{"compound": "gaseous Ga(NH3)", "system": "name: amminegallium", "method": "ωB97M-V without VV10//ωB97X-D3(BJ)", "dipole moment [D]": 4.00}
{"compound": "gaseous GeF4(OMe2)", "method": "PBE0-D3(BJ)", "dipole moment [D]": 5.37, "HOMO energy [eV]": -9.27, "calculated HOMO-LUMO gap [eV]": 8.12, "zero-point energy [kJ/mol]": 243.1, "standard entropy at 298 K [J/(mol K)]": 423, "harmonic wavenumber of the strongest infrared band [cm-1]": 726}
{"compound": "pair of neutral Ne and Tl atoms in vacuum", "system": "most stable electronic state found, plus sign indicates excess positive charge on the Tl side", "method": "scalar-relativistic r2SCAN", "dipole moment (0.6 Å apart) [D]": -1.35, "dipole moment (0.7 Å apart) [D]": -1.09, "dipole moment (0.8 Å apart) [D]": -0.63, "dipole moment (0.9 Å apart) [D]": -2.04, "dipole moment (1 Å apart) [D]": -4.35, "dipole moment (1.1 Å apart) [D]": -3.59}
{"compound": "an isolated pair of neutral Cl and Rb atoms", "system": "lowest electronic state found, positive if the Rb end is positive", "method": "scalar-relativistic r2SCAN", "dipole moment (0.5 Å apart) [D]": 1.72, "dipole moment (0.6 Å apart) [D]": 2.11, "dipole moment (0.7 Å apart) [D]": 1.57, "dipole moment (0.8 Å apart) [D]": 1.33, "dipole moment (0.9 Å apart) [D]": 1.05, "dipole moment (1 Å apart) [D]": 0.90}